Computed values

Compound & Space group & Method & Result \\
\hline
InRh$_2$Gd & P4/mmm & r²SCAN & real part ε$_1$ of the complex permittivity for 633 nm light -0.02; optical dielectric constant (imaginary part, 633 nm) 24 \\
Sn$_4$ZnCu$_3$Sr$_2$ & P$\bar{4}$m2 & r²SCAN & imaginary dielectric function ε$_2$ (interband only) at 3 eV 13; imaginary dielectric function ε$_2$ (interband only) at 5 eV 5.6 \\
ThAl2 & P6/mmm & r²SCAN & occupation n_6d per Th atom 3.0; normalized first moment of the occupied Th 6d projected density of states about E$_F$ -1.95 eV; occupation n_5f per Th atom 0.3; normalized first moment of the occupied Th 5f projected density of states about E$_F$ -1.58 eV; occupation n_3p per Al atom 2.2; normalized first moment of the occupied Al 3p projected density of states about E$_F$ -2.48 eV \\
K3Na2PuO6 & C2/m & r²SCAN & net spin moment 0.1 μB per atom \\
KPb2IrO6 & Pnnm & HSE & calculated band gap 0.0 eV \\
KRhSe$_2$O$_8$ & R$\bar{3}$ & HSE & calculated minimum direct energy gap 3.90 eV; calculated fundamental gap including spin–orbit effects 3.88 eV \\
GeTa$_2$Te$_4$ & P2$_1$/c & r2SCAN+rVV10 & closest Ge–Ta contact distance 2.78 Å; closest Ge–Te contact distance 2.80 Å \\
Eu2AlTiO6 & P21/c & r²SCAN & occupation n_3d per Ti atom 2.0; normalized first moment of the occupied Ti 3d projected density of states about E$_F$ -5.37 eV; occupation n_2p per O atom 4.9; normalized first moment of the occupied O 2p projected density of states about E$_F$ -4.35 eV \\